Simulation summary

r2SCAN gives Sr2ZrO4 (Pbam) an average self-force constant of Sr of 146 N/m, an average self-force constant of Zr of 311 N/m and an average self-force constant of O of 152 N/m.
r2SCAN predicts that Ti5Se4 (I4/m) has an average self-force constant of Ti of 148 N/m and an average self-force constant of Se of 144 N/m.
r2SCAN predicts that ZnBeSi<sub>2</sub>N<sub>4</sub> (#82) has an average self-force constant of Zn of 223 N/m, an average self-force constant of Be of 166 N/m, an average self-force constant of Si of 558 N/m and an average self-force constant of N of 395 N/m.
r2SCAN+rVV10 gives cesium neodymium sulfide (CsNdS<sub>2</sub>) (#194) an average self-force constant of Cs of 37 N/m, an average self-force constant of Nd of 125 N/m and an average self-force constant of S of 84 N/m.
r2SCAN gives chromium niobium nitride (CrNbN) (#129) an average self-force constant of Cr of 217 N/m, an average self-force constant of Nb of 265 N/m and an average self-force constant of N of 253 N/m.
r2SCAN+rVV10 predicts that C<sub>7</sub>H<sub>5</sub>N (#7) has an average self-force constant of C of 793 N/m, an average self-force constant of H of 224 N/m and an average self-force constant of N of 599 N/m.
r2SCAN predicts that LaRh2O6 (P-31m) has an average self-force constant of La of 97 N/m, an average self-force constant of Rh of 533 N/m and an average self-force constant of O of 184 N/m.
r2SCAN predicts that ThSiO<sub>4</sub> (#141) has an average self-force constant of Th of 324 N/m, an average self-force constant of Si of 701 N/m and an average self-force constant of O of 266 N/m.